{"compound": "MgCd2O3", "space_group": "Cmc21", "method": "r²SCAN", "elastic constant (C11) [GPa]": 158, "elastic constant (C12) [GPa]": 107, "elastic constant (C13) [GPa]": 94.3, "elastic constant (C22) [GPa]": 157, "elastic constant (C23) [GPa]": 95.1, "elastic constant (C33) [GPa]": 117}
{"compound": "B4 O7 Sr1", "space_group": "Pmn21", "method": "r²SCAN", "elastic constant (C11) [GPa]": 305, "elastic constant (C12) [GPa]": 84.3, "elastic constant (C13) [GPa]": 66.5, "elastic constant (C22) [GPa]": 352, "elastic constant (C23) [GPa]": 55.9, "elastic constant (C33) [GPa]": 377}
{"compound": "Mo1 Se4 W1", "space_group": "P-6m2", "method": "r2SCAN+rVV10 and r2SCAN", "elastic constant (C11) [GPa]": 195, "elastic constant (C12) [GPa]": 44.3, "elastic constant (C13) [GPa]": 11.2, "elastic constant (C33) [GPa]": 48.1, "elastic constant (C44) [GPa]": 15.9}
{"compound": "Mn1 Se3 Zn2", "space_group": "Cc", "method": "r2SCAN and PBEsol+U", "elastic constant (C46) [GPa]": -8.4}
{"compound": "Ga2Se2S", "space_group": "Cc", "method": "r²SCAN", "elastic constant (C11) [GPa]": 55.5, "elastic constant (C12) [GPa]": 15.1, "elastic constant (C13) [GPa]": 19.4, "elastic constant (C22) [GPa]": 47.6, "elastic constant (C23) [GPa]": 25.9, "elastic constant (C33) [GPa]": 101}
{"compound": "In2S3", "space_group": "Cc", "method": "r2SCAN+rVV10 and r2SCAN", "elastic constant (C46) [GPa]": -7.9}
{"compound": "Mg2CdSe3", "space_group": "Cc", "method": "r2SCAN+rVV10 and r2SCAN", "elastic constant (C44) [GPa]": 13.8, "elastic constant (C55) [GPa]": 14.0, "elastic constant (C66) [GPa]": 18.9, "elastic constant (C15) [GPa]": 7.0, "elastic constant (C25) [GPa]": -7.1, "elastic constant (C35) [GPa]": -0.1}
{"compound": "CuAu-ordered GaAlAs2", "method": "r²SCAN", "elastic constant (C11) [GPa]": 144, "elastic constant (C12) [GPa]": 25.8, "elastic constant (C13) [GPa]": 53.0, "elastic constant (C33) [GPa]": 117, "elastic constant (C44) [GPa]": 58.8, "elastic constant (C66) [GPa]": 32.1}
{"compound": "dravite (NaMg3Al6Si6O18(BO3)3(OH)4)", "method": "r²SCAN", "elastic constant (C11) [GPa]": 317, "elastic constant (C12) [GPa]": 107, "elastic constant (C13) [GPa]": 49.4, "elastic constant (C33) [GPa]": 176, "elastic constant (C44) [GPa]": 60.7, "elastic constant (C14) [GPa]": -11.8}
{"compound": "Sr2ZnAs2", "space_group": "Cmc21", "method": "r2SCAN+rVV10 and r2SCAN", "elastic constant (C44) [GPa]": 25.1, "elastic constant (C55) [GPa]": 38.4, "elastic constant (C66) [GPa]": 39.0}
{"compound": "Al1 Ga1 In1 Sb3", "space_group": "Imm2", "method": "r2SCAN+rVV10 and r2SCAN", "elastic constant (C44) [GPa]": 36.6, "elastic constant (C55) [GPa]": 36.7, "elastic constant (C66) [GPa]": 19.9}
{"compound": "Ba5Ga4Se10", "space_group": "Fmm2", "method": "r2SCAN+rVV10 and r2SCAN", "elastic constant (C44) [GPa]": 28.2, "elastic constant (C55) [GPa]": 19.1, "elastic constant (C66) [GPa]": 30.0}